DFT results

- Ir2PdNi3Si3 (Amm2): r2SCAN avg. distance from Ir to its 11 NNs 2.655 Å